Calculated properties

Within PBEsol, Rh at the Σ19 (116)[1-10] symmetric tilt grain boundary in bcc Mo (one solute atom per 0.61 nm²) (remark: the same calculation in r2SCAN missed its lab check) is found to have a min E_seg vs. substitutional solute in bulk Mo (E_seg < 0: segregation favored) of -1.57 eV.